Simulation summary

Formula, Space group, Case, Theory, Remark, Result, observed
hexagonal boron nitride, -, relaxed from P63/mmc, DD-r2SCANH, -, theoretical band gap 6.53 eV, "band gap 6.4 eV (hexagonal, approximate)"
AcScTeO6, P312, -2% uniaxial strain along [0001], HSE06, -, mean transverse strain 0.496 %, -
Pd2CuSn, "I4/mmm, no. 139", -3% isotropic strain within the (010) plane, MACE-MPA-0 (machine-learned potential), -, volume 15.4 Å³ per atom, -
ZnScZr2, P4mm, -, MACE-MPA-0 (machine-learned potential), -, elastic constant C44 55.93 GPa; Poisson's ratio (Hill average) 0.303; longitudinal speed of sound in a polycrystal 4.529 km/s; transverse speed of sound in a polycrystal 2.407 km/s; elastic Debye temperature 289.8 K, -
AgF2, P21/c, +0.5% biaxial strain in the (001) plane, PBEsol, -, longest distance from Ag to its first shell of neighbours 2.087 Å; strain normal to the (001) plane -0.948 %, -
zinc telluride (ZnTe), "I4/m, no. 87", -, N12, doubtful, mean electronic relative permittivity 7.141; long-wavelength refractive index (mean over directions) 2.672, "ZnTe (F-43m): refractive index 3.1 (300 K, near band gap, long-wavelength side); ZnTe (zincblende, F-43m): electronic permittivity 7.3"
AuCu2Zn, "I-4m2, no. 119", -, PET-OMat-S (machine-learned potential), -, lowest optical phonon at the zone centre (negative if imaginary) 82.42 cm⁻¹, -
Ba2Se2S, "P-1, no. 2", -, rVV10, doubtful: it includes the strain energy of another functional's geometry, energy of mixing from Ba2Se3 and Ba2S3 in the P-1 structure 28.71 meV/atom, -
TiRu5, "P-62m, no. 189", -, PBEsol, -, resistivity from phonons at 300 K (in the basal plane) 57.16 μΩ cm; resistivity from phonons at 300 K (along c) 42.47 μΩ cm; electron-phonon coupling constant λ 0.995; electrons' mean free path at 300 K 1.668 nm, -
Ta4CoSi, "I422, no. 97", -, r2SCAN, -, volume 15.7 Å³ per atom, -
CaYAgTe3, "Cmcm, no. 63", -, PET-OMAD-S+D3(BJ) (machine-learned potential), -, formation energy -1.17 eV per atom, -
LaPdGaZn, "R3m, no. 160", -, HSE06, -, theoretical band gap 0.00 eV, -
InGaO3 II, -, -0.75% [11-20] uniaxial strain, r2SCAN+D4, -, theoretical smallest direct gap 2.541 eV, "unstrained InGaO3 (β-Ga2O3 type, C2/m): band gap 3.3 eV (approximate)"
Cd4SnS5, I4/mmm, on the lattice of Pb4SnS5, PBEsol, -, density of states within about 0.2 eV of the Fermi level 0.107 states/eV per atom, -
η-Ti3N2, -, -, MACE-MPA-0 (machine-learned potential), without LO-TO splitting, highest zone-center phonon frequency 536 cm⁻¹, -
La3SnP4, "Pm-3m, no. 221", -, r2SCAN, doubtful, density of states within about 0.4 eV of the Fermi level 0.260 states/eV per atom, -